Computed values

compound	symmetry	case	theory	result
Sn3GeO8	Immm	+1.5% biaxial strain in the (100) plane, other dimensions held	SevenNet-l3i5+D3(BJ) (machine-learned potential)	energy relative to the unstrained cell 5.904 meV/atom; mean in-plane stress, positive in tension 5.157 GPa
Ga6SSe3Te2	Cm	-	DFT (LDA)	electron effective mass 0.14 m_e
Pt3Ta2Se8	Pbam	-	SevenNet-0+D3(BJ) (machine-learned potential)	volume 21.0 Å³/atom
AsGaInP	R3m	biaxially strained by -0.5% in the (0001) plane	DFT-PBEsol	volume 23.9 Å³/atom